First-principles data

Solute Sb atoms in cubic ZrC (zirconium carbide) (#225) (rich limits set by the pure elements or spontaneous vacancies, ignoring other compounds) was studied in RPBE on r2SCAN geometries (remark: the same calculation in r2SCAN missed its lab check; this route is in doubt), where its equilibrium E_a for Zr-vacancy-assisted diffusion from the ground-state site, Zr-rich equals 10.16 eV and its C-rich equilibrium activation enthalpy of diffusion via V_Zr, with its most stable site as the zero of energy equals 8.03 eV.
Within optB86b-vdW on r2SCAN geometries, dissolved K in ZrB2 (P6/mmm) (rich limits set by the pure elements or spontaneous vacancies, ignoring other compounds) (remark: the same calculation in r2SCAN missed its lab check; may not be converged with the cell's size; this route is in doubt) is found to have an equilibrium E_a for Zr-vacancy-assisted diffusion from the ground-state site, Zr-rich of 10.66 eV and a B-rich equilibrium activation enthalpy of diffusion via V_Zr, with its most stable site as the zero of energy of 7.50 eV.